Simulation summary

reaction Ru(dmbd)(CO)3* → Ru(dmbd)(CO)2* + CO* on Ru(0001) precovered with 3.8 NH per nm², 1.59 nm² cell, dmbd: 2,3-dimethylbutadiene by r2SCAN+rVV10//rev-vdW-DF2 (remark: the same calculation in rev-vdW-DF2 missed its lab check on clean surfaces' barriers; it binds differently on the clean surface) -> coverage-induced shift of the transition-state energy from its clean-surface value, both relative to the gas phase 0.79 eV
reaction Mo(CH2CHCH2)Cp(CO)2* → MoCp(CO)2* + CH2CHCH2* on Mo(110) precovered with 1.1 (Cp) per nm², surface cell area 1.75 nm² by RPBE//rev-vdW-DF2 (remark: the saddle has no imaginary mode on a rigid slab; the clean surface's value is doubtful) -> coverage-induced shift of the transition-state energy from its clean-surface value, both relative to the gas phase 0.07 eV